DFT results

Compound; Space group; Case; Functional; Remark; Result
amorphous In-Zn oxide (In:Zn = 1:3); -; "Zn atom (bonded to 4 O; 3.63 Å from the defect) at an O vacancy holding one H (charge +1; as H on metal; the missing O was bonded to 3 In and 1 Zn; nearest metals Zn at 2.0 Å, In at 2.1 Å, In at 2.2 Å, In at 2.7 Å and Zn at 2.8 Å)"; LAK on r2SCAN geometries; "such values missed their lab check; a learned potential made the glass"; quadrupole coupling C_Q of ⁶⁷Zn 16.1 MHz
reaction Ru(hfac)2(CO)2* + H* → Ru(hfac)(CO)2* + Hhfac* on Ru(0001); -; Hhfac: hexafluoroacetylacetone (enol), hfac: hexafluoroacetylacetonate; r2SCAN+rVV10//rev-vdW-DF2; this method puts whole depositions too far uphill; reaction energy (each species adsorbed separately) -1.16 eV
an isolated pair of neutral N and In atoms; -; lowest electronic state found, relative to the separate atoms; scalar-relativistic CCSD(T); not checked against measurements; "interaction energy (1 Å apart) 52.70 eV; interaction energy (1.1 Å apart) 32.78 eV; interaction energy (1.2 Å apart) 19.96 eV; interaction energy (1.3 Å apart) 11.68 eV; interaction energy (1.4 Å apart) 6.372 eV; interaction energy (1.5 Å apart) 3.063 eV"
reaction Ru(CO)5(gas) + 6 Al(CH3)3(gas) ⟶ RuAl6(solid) + 5 CO(gas) + 18 CH3(gas); -; -; ωB97M-V with measured sublimation enthalpies and rev-vdW-DF2's formation energy of the solid; this method missed its lab check; reaction enthalpy at 298 K 31.10 eV
lanthanum-doped wurtzite AlN (8.33% of cation sites) with dopants filling consecutive basal planes in turn; -; free of stress, Al44La4N48 per cell, coherent 180° polarization switching through the hexagonal layered form; HSE06 on r2SCAN+rVV10 geometries; -; theoretical band gap (at the transition state) 3.16 eV
CH3C(O)2CHC(C)O* dissociation to CH3C(O)2CC(C)O* + H* at the (110) surface of molybdenum; -; -; rev-vdW-DF2; this method missed its lab check; activation barrier from the adsorbed reactant 1.34 eV
gaseous GeF3(NH2); -; name: aminotrifluorogermane; binary-encounter-Bethe (BEB) theory on Hartree-Fock orbitals with an ωB97M-V threshold; not checked against measurements; "total electron-impact ionization cross section at 12 eV 0.0189 Å²; total electron-impact ionization cross section at 15 eV 0.249 Å²; total electron-impact ionization cross section at 20 eV 0.950 Å²; total electron-impact ionization cross section at 30 eV 3.26 Å²; total electron-impact ionization cross section at 50 eV 5.79 Å²; total electron-impact ionization cross section at 70 eV 6.84 Å²"
methyl-terminated OSG (SiCOH) with Me/Si ≈ 0.33 (Si30C10O55H30 cell); -; one Xe atom, most favorable site in one cell, center to nearest glass atom 2.55 Å before insertion, shortest contact after insertion 3.04 Å for Xe–H; r2SCAN on r2SCAN+rVV10 geometries; "not checked against measurements; the glass is a bond-switching model"; solution energy (from the free gas, negative if bound) 0.04 eV
reaction ScCp3(g) + 63/5 Al(CH3)2Cl(g) → Al3Sc(s) + 33/10 AlCp(g) + 63/10 Al(CH3)Cl2(g) + 3/2 H2(g) + 87/5 CH3(g); -; -; optB88-vdW//rev-vdW-DF2; this method missed its lab check, putting depositions too far uphill; "electronic reaction energy 36.95 eV; reaction free energy with each gas at 1 bar (200 °C) 26.07 eV; reaction free energy with each gas at 1 bar (300 °C) 24.20 eV; reaction free energy with each gas at 1 bar (400 °C) 22.35 eV"
MoCl4(a) + H(a) → MoCl3(a) + HCl(a) reaction on the Si-terminated (10-11) slab of hexagonal MoSi2; -; -; optB88-vdW//rev-vdW-DF2; "this method puts whole depositions too far uphill; the surface itself rearranges"; reaction energy (each species adsorbed separately) 0.42 eV
LuZnSn2; P4/nmm, no. 129; r²SCAN geometry; PBEsol + Boltzmann transport with a constant mean free path; the same calculation in r2SCAN missed its lab check; "ordinary weak-field Hall coefficient at 295 K (negative if electron-like) (field along a) 2.73 ×10⁻¹⁰ m³/C; ordinary weak-field Hall coefficient at 295 K (negative if electron-like) (field along c) 1.69 ×10⁻¹⁰ m³/C; ordinary weak-field Hall coefficient at 295 K (negative if electron-like) (averaged over directions) 2.38 ×10⁻¹⁰ m³/C"
vacancy of W in free-standing monolayer WSSe (Janus 2H); -; -; HSE06; not checked against measurements; formation energy when neutral (from bcc W) 6.59 eV
bare (111)-oriented copper surface; -; N atom (bonded to 2 H and C, and to Cu of the surface) of intact adsorbed BuNH2, adsorbed at a surface density of 1.14 × 10¹⁴ per cm²; r2SCAN on r2SCAN+rVV10 geometries; -; "Bader charge of N (ground state) -1.17 e; Bader charge of N (with the core hole, counting its charge) -1.25 e; adsorbate's gain of Bader electrons with the core hole (which overstates the charge transfer) 0.44"
reaction Ti(N(CH3)2)3(NH2)(Cp)* → Ti(N(CH3)2)2(NH2)(Cp)* + N(CH3)2* on N/Ti-terminated TiN(100); -; -; harmonic transition-state theory on optB88-vdW//rev-vdW-DF2; the same calculation in rev-vdW-DF2 missed its lab check on barriers; "log10 of the forward rate constant in s⁻¹ (200 °C) 10.2; log10 of the forward rate constant in s⁻¹ (300 °C) 11.1; log10 of the forward rate constant in s⁻¹ (400 °C) 11.8; log10 of the backward rate constant in s⁻¹ (300 °C, per site at unit coverages) -2.0"
amorphous multicomponent oxide with In, Ga and Zn cations in a mole ratio of 1:2:1; -; "In atom (neighbours O at 2.03, 2.12, 2.19 and 2.20 Å; nearest metal Ga at 3.16 Å; 3.3 Å from the defect) with the most spin in its sphere at an O vacancy holding one H (charge 0; as H on metal; the missing O was bonded to 1 In and 2 Ga; nearest metals Ga at 1.9 Å, In at 2.1 Å, Ga at 2.6 Å, Zn at 2.7 Å and In at 3.3 Å)"; HSE06 on r2SCAN geometries; "not checked against measurements; a learned potential made the glass; this method's Ga and In couplings were 30 to 70% too small in two measured radicals; the isotropic part lacks core polarization; this form is never the stable one in HSE06"; "isotropic ¹¹⁵In hyperfine coupling 2311 MHz; principal ¹¹⁵In hyperfine value (smallest in size) 2217 MHz; principal ¹¹⁵In hyperfine value (middle in size) 2219 MHz; principal ¹¹⁵In hyperfine value (largest in size) 2496 MHz"
ZrO2(-111) (monoclinic, hydroxylated, bridging OH at 4.5 nm⁻²); -; "surface Zr atom (bonded to 6 O, and to N of the adsorbate; 1.5 Å below the adsorbate-free surface's top heavy atom; one of 2 alike) beside the adsorbed product of the step O-Zr(C5H5)(NMe2)2* + O3 → O-Zr(NMe2)2(C5H5O3)* (earlier: ZrCp(NMe2)3 binds at O-H and loses NMe2 as HNMe2), adsorbed at a surface density of 0.75 × 10¹⁴ per cm²"; r2SCAN ΔSCF on r2SCAN+rVV10 geometries; "its lab check passed, but had no case like this; its calibration, in a metal, may not carry over; the product may have lower forms; less sure for a transition metal in a compound"; core-level Zr 3d5/2 binding energy (from the vacuum level of the adsorbate-free surface, calibrated to one measured line) 186.01 eV
o-hafnium dioxide; Pca21, no. 29; point defect Ru_Hf; r2SCAN; -; "distance from the Ru atom to its nearest neighbour, O (charge 0) 1.95 Å; displacement of the Ru atom from the lattice site (charge 0) 0.26 Å; distance from the Ru atom to its nearest neighbour, O (charge -1) 2.03 Å; displacement of the Ru atom from the lattice site (charge -1) 0.25 Å; distance from the Ru atom to its nearest neighbour, O (charge -2) 2.10 Å; displacement of the Ru atom from the lattice site (charge -2) 0.43 Å"
(OH + H)/Si(100)-(2×1) at one pair per dimer with all OH along the same edge of the row; -; reaction O-H* + AlMe3 → O-AlMe2* + CH4 (first ligand exchange), in-plane supercell area of 1.18 nm²; HSE06-D3(BJ)//r2SCAN+rVV10; its k-points omit Γ, so the gap may be too wide; "theoretical gap of the thin slab with its surface states (before the step) 1.99 eV; highest occupied level of the slab (before the step, relative to vacuum) -5.25 eV; lowest unoccupied level of the slab (before the step, relative to vacuum) -3.26 eV; theoretical gap of the thin slab with its surface states (at the transition state) 1.99 eV; theoretical gap of the thin slab with its surface states (after the step, with any gaseous product gone) 1.97 eV; highest occupied level of the slab (after the step, with any gaseous product gone, relative to vacuum) -5.54 eV"
GeAsSe; Pnna, no. 52; point defect B_Se, chemical potentials referenced to the elemental phases; rev-vdW-DF2 with HSE06 band edges; not checked against measurements; "formation energy with Fermi level in mid gap 3.01 eV; most stable charge with Fermi level in mid gap 0.00 e"
LuNi2Si2; I4/mmm, no. 139; -; TASK; not checked against measurements; "Fermi surface area summed over both spins 31.4 Å⁻²; mean Fermi velocity 5.75 ×10⁵ m/s; density of states at the Fermi level 0.594 states/(eV atom)"
Pd2In3; P-3m1, no. 164; r²SCAN geometry; HSE06 + Boltzmann transport with a constant mean free path; the same calculation in r2SCAN missed its lab check; "ordinary weak-field Hall coefficient at 295 K (negative if electron-like) (field along a) 2.13 ×10⁻¹⁰ m³/C; ordinary weak-field Hall coefficient at 295 K (negative if electron-like) (field along c) 2.60 ×10⁻¹⁰ m³/C; ordinary weak-field Hall coefficient at 295 K (negative if electron-like) (averaged over directions) 2.28 ×10⁻¹⁰ m³/C"
Fe-substituted polar orthorhombic Hf0.5Zr0.5O2 with Fe on 6.25% of cation sites and 1.56% of the O sites vacant to compensate it; -; σ = 0, Hf15Zr15Fe2O63 SQS (one configuration), lowest path found for P reversal of 32 f.u., no constraint on the path; LDA; not checked against measurements; switching barrier 33.0 meV per formula unit
an O vacancy with added H near the interface of amorphous SiO2 on amorphous InGaZnO4 (model 2); -; 1.2 Å into the amorphous InGaZnO4 from interface 1; HISS; "one site in one model; not checked against measurements"; binding energy (positive if bound) relative to a free H atom (charge +1 before and after) 3.55 eV
amorphous Al2O3 bearing 7.2 fluorine atoms per square nanometer; -; "surface Al atom (bonded to 2 F and 2 O; 2.4 Å below the surface's top heavy atom)"; r2SCAN ΔSCF on r2SCAN+rVV10 geometries; "its lab check passed, but had no case like this; one small patch, and a learned potential made the glass; the surface is metastable, as it has a lower form; its calibration, in a metal, may not carry over"; core-level Al 2p3/2 binding energy (from the vacuum level, calibrated to one measured line) 81.94 eV